Simulation summary

Calculations on hexagonal epsilon-NbN with DFT-r2SCAN yield a L* of 76, an a* of -5, a colour coordinate b* of 6 and a chroma C* of 8.
With DFT-r2SCAN, we obtain for Sr3Pd2Cu4 [C2/m] a L* of 74, an a* of 0.00, a colour coordinate b* of 0.00 and a chroma C* of 0.00.
With DFT-r2SCAN, we obtain for Th<sub>2</sub>OsPt<sub>3</sub>Si<sub>4</sub> [P-4m2] a L* of 76, an a* of -1, a colour coordinate b* of 2 and a chroma C* of 2.
Calculations on Co<sub>2</sub>NiGe [P4/mmm] with DFT-r2SCAN yield a L* of 83, an a* of 3, a colour coordinate b* of 1 and a chroma C* of 3.
Calculations on SrTi2Pt2 [I4/mmm] with DFT-r2SCAN yield a L* of 74, an a* of 1, a colour coordinate b* of 5 and a chroma C* of 5.
With DFT-r2SCAN, we obtain for C15 Laves phase GdRu<sub>2</sub> [Fd-3m] a L* of 87, an a* of -1, a colour coordinate b* of 8 and a chroma C* of 8.
With DFT-r2SCAN, we obtain for CaIrZn<sub>11</sub> [C2/m] a L* of 84, an a* of 2, a colour coordinate b* of 4 and a chroma C* of 4.
With DFT-r2SCAN, we obtain for Sc8PTe3S3 [R-3m] a L* of 68, an a* of 3, a colour coordinate b* of 9 and a chroma C* of 10.